| formula | space group | case | theory | remark | result |
|---|---|---|---|---|---|
| Ni-Cu-Al compound Ni4CuAl3 | #123 | (110) face, 10.2 Å thick film | HSE | doubtful: it includes the strain energy of another functional's geometry | specific surface energy 1.73 J/m2 |
| AgCu3P4Se4 | #6 | - | PET-OMat-S (machine-learned potential) | - | bulk modulus B 63 GPa |
| Sr2Mn2SnO8 | C2/m | - | PET-OMat-S+D3(BJ) (machine-learned potential) | - | mean atomic volume 13.6 Å³/atom |
| Mn2ZnC | - | (11-20) film, about 8 Å thick (on the ordered crystal's own axes), with Cu for the outermost Mn | GGA-PBEsol | - | vacuum work function 4.56 eV |
| Y2C3N6 | #167 | - | HSE | - | mean atomic volume 16.2 Å³/atom |
| SnSeTe | #12 | (110) face, 15.1 Å thick film | HSE12s+SOC | - | computed band gap E_g 0.00 eV |
| Y6RuSb2 (yttrium ruthenium antimonide) | #189 | (10-10) face, 14.1 Å thick film | WC | doubtful: it includes the strain energy of another functional's geometry | specific surface energy 1.02 J/m2 |
| Ni2Ac4Mg2O11N | #6 | dopants far apart | HSE | doubtful: it includes the strain energy of another functional's geometry | pair binding energy (negative = bound) -1.019 eV |